First-principles data

At the DFT (PBEsol) level, the band of the Si-O stretch of O bonded to Hf and Si (mixed with the Hf-O stretch of O bonded to Hf and Si; one mode per cell) at the reacting site after the step O-Hf(C5H5)(NMe2)2* → O-HfH(C5H5)(NMe2)* + MeN=CH2 (earlier: HfCp(NMe2)3 binds at O-H and loses NMe2 as HNMe2) on α-cristobalite SiO2(101) surface with 4.9 single silanol groups per nm² (1.6 nm² cell) (remark: not checked against measurements; the product may have lower forms; rough, from few k-points) shows an IR intensity per cell summed over both in-plane directions of 150 km/mol.
At the DFT (PBEsol) level, the band of the O-H stretch of OH bonded to Ga (one mode per cell) at the reacting site before the step O-H* + WF6 → O-WF5* + HF on amorphous InGaZnO4 with 6.9 OH per nm² (1.2 nm² cell) (remark: not checked against measurements; one small patch, and a learned potential made the glass; rough, from few k-points) shows an IR intensity per cell summed over both in-plane directions of 14 km/mol.
At the HSE06 on r²SCAN geometries level, a Ga atom (bonded to 4 O; 3.22 Å from the defect) at an O vacancy (charge +2; the missing O was bonded to 1 In, 1 Ga and 1 Zn; nearest metals Zn at 2.4 Å, Ga at 2.8 Å, In at 2.9 Å, Ga at 3.1 Å and Ga at 3.2 Å) in amorphous In-Ga-Zn oxide (In:Ga:Zn = 1:2:1) (remark: such values missed their lab check; a learned potential made the glass) shows a ⁷¹Ga quadrupole coupling constant (C_Q) of -14.5 MHz.
According to r2SCAN meta-GGA, a Ga atom (bonded to 4 O; 3.52 Å from the defect) at an O vacancy (charge 0; the missing O was bonded to 1 Ga and 3 Zn; nearest metals Zn at 1.7 Å, Zn at 1.8 Å, Zn at 1.9 Å, Ga at 3.0 Å and Zn at 3.2 Å) in non-crystalline Ga-Zn oxide of metal composition Ga:Zn = 1:2 (remark: not checked against measurements; a learned potential made the glass; includes a lasting rearrangement of the glass; with the core hole its sign may differ) has an initial-state ΔBE(Ga 1s) vs. the Ga mean in the defect-free film of -0.01 eV and an initial-state ΔBE(Ga 1s) vs. the same atom without the defect of -0.08 eV.
At the HSE06 hybrid DFT level, the Zn_Al-H_i associate in alpha-Al2O3 (R-3c, No. 167) (net spin 0 μB at charge 0 and 1 μB at charge -1, in a metastable form at charge -1) (remark: one charge is never the lowest (negative U); such values missed their lab check) shows a relaxation energy in charge state 0, from the equilibrium geometry of charge state -1 of 4.61 eV.
According to TASK, O_i near SiO2 on polar-face 4H-SiC (model 3) (1.0 Å into the amorphous SiO2 from interface 1, the Si face, (0001), of 4H-SiC against SiO2, bonded to 2 Si at charge 0, bonded to 2 Si at charge -2) (remark: one site in one model; one charge is only metastable; the defect moves or rebonds away from this site; the same calculation in HSE06 missed its lab check) has a Fermi level above the 4H-SiC VBM at which charge states 0 and -2 have equal formation energy of 3.27 eV.
At the ωB97M-V/C-PCM//B3LYP-D4 level, cleavage of Si-O in Si(OH)3-OC2H5 (cluster model for deposited SiO2) by HF, in water (3 further explicit waters, etchant at 1 mol/L, associative path) (remark: this method missed its lab check) shows a ΔG‡ at 25 °C (maximum rise in G from the reactants or any prior minimum) of 71.4 kJ mol⁻¹ and a log10(k_Eyring/s⁻¹) per bond at 25 °C with 1 mol/L etchant of 0.3.
At the HSE06 on r²SCAN geometries level, a Zn atom (bonded to 4 O; to 3 O without the defect; 3.40 Å from the defect) at interstitial H (charge -1; as H on metal; nearest metals Zn at 1.7 Å, Zn at 1.7 Å, Zn at 1.7 Å, Zn at 3.3 Å and Zn at 3.4 Å) in amorphous In-Zn oxide (In:Zn = 1:5) (remark: such values missed their lab check; a learned potential made the glass; usually not the lowest form at this charge; the sign means little, as η is near 1) shows a C_Q(⁶⁷Zn) of -13.0 MHz.
According to ωB97M-V/SMD//B3LYP-D4, the first transition state in the aqueous cleavage of the Si-Si bond of Si(OH)-Si at a corner of a ten-atom cage cut from silicon and capped with H, as on a (111) face (a cluster model of silicon) by HF2⁻ with NH4⁺ (3 further explicit waters, etchant at 1 mol/L, its parts already together, associative path; at this point: Si-F forms) has a Wiberg bond index of the Si–Si bond to the leaving group of 0.94, an intrinsic atomic orbital (IAO) charge on the Si center of 0.67 e, a partial charge on the leaving silicon from intrinsic atomic orbital analysis of 0.21 e and a Si-F Wiberg bond order (forming bond) of 0.17.
At the r²SCAN+rVV10 level, the band of the Si-H stretch of SiH bonded to three Ge (one mode per cell) at the reacting site before the step Si-H* + SiMe3(NMe2) → Si-SiMe3* + HNMe2 on hydrogen-terminated Si0.5Ge0.5(100) (2×1 reconstruction, one hydrogen atom at each end of every dimer) (1.2 nm² cell) (remark: not checked against measurements; one random arrangement of the alloy) shows a surface-normal component of the infrared intensity per cell of 18 km/mol.
According to RPBE on r²SCAN+rVV10 geometries, a short-circuited W(110)/Hf0.5Zr0.5O2(001)/W(110) capacitor with a polar Pca2_1 film (8 cation planes thick, ordered alloy, bcc W strained to fit the film, abrupt single-domain model, polarization counted from cubic fluorite, with Nb in place of all the outermost cations and 1/2 O added for each outermost cation at its top interface, polarized toward the top interface) (remark: not checked against measurements) has a change in electron barrier height at the top interface relative to the stoichiometric interface of -0.37 eV.
According to r²SCAN+rVV10, monoclinic (P21/c) HfO2 with Sc on 6.25% of the cation sites and Mo on 3.12% of the cation sites (stress-free, one quasi-random Hf29Sc2MoO64 cell) (remark: not checked against measurements) has a ⟨ε_∞⟩ of 4.72.